DFT results

Within PET-MAD-S 1.6 (machine-learned potential), the (11-20) surface of InBi (space group P63mc) (7.1 Å film) is found to have a γ_surf of 0.33 J m⁻².

the La5Sn2Ge (010) surface (space group Pbam) (19.0 Å film) was studied in PET-OMat-S (machine-learned potential), where its γ_surf equals 0.79 J m⁻².

Within DFT-HSE06, the Ta6W5Ru (001) surface (space group Immm) (20.3 Å film) (remark: doubtful: it includes the strain energy of another functional's geometry) is found to have a γ_surf of 3.39 J m⁻².

the Mg2ZnS2Se (100) surface (space group Cmc21) (11.9 Å film) was studied in HISS (remark: doubtful: it includes the strain energy of another functional's geometry), where its γ_surf equals 0.61 J m⁻².

the Pb2PdCl6 (001) surface (space group P21/c) (8.1 Å film) was studied in DFT-PBEsol, where its γ_surf equals 0.15 J m⁻².

Within DFT-PBEsol, the SrCaPdGa (010) surface (space group Amm2) (10.9 Å film) is found to have a γ_surf of 0.77 J m⁻².

the ordered Sr0.8Ca0.2O (001) surface (space group I4/m) (10.1 Å film) was studied in WC (remark: doubtful: it includes the strain energy of another functional's geometry), where its γ_surf equals 0.69 J m⁻².

the Tl2Cu2SnSe4 (110) surface (space group Fmm2) (12.0 Å film) was studied in DFT-PBEsol, where its γ_surf equals 0.18 J m⁻².